Simulation summary

Task: estimate the MACE-MPA-0+D3(BJ) (machine-learned potential) result for LiCu7O4 in P2/m (remark: without LO-TO splitting).
Answer: highest-frequency Γ mode without LO–TO splitting 829 cm^-1

Task: estimate the PBE+rVV10L result for a sheet of Mo2SSe3 (-1% uniaxial strain in its plane, at right angles to a shortest lattice vector) (remark: doubtful).
Answer: electron affinity 3.73 eV

Q: What does MACE-MPA-0 (machine-learned potential) give for Ga3PSb2 in Imm2 (-3.6% equibiaxial strain in (010), other strain components zero) (remark: without LO-TO splitting)?
A: The highest-frequency Γ mode without LO–TO splitting is 371 cm^-1.

Task: estimate the optB88-vdW result for InScPI in P4mm (under 3 GPa pressure).
Answer: DOS within ~0.2 eV of E_F 0.226 states/eV per atom and average electron speed at the Fermi level 3.479 10⁵ m/s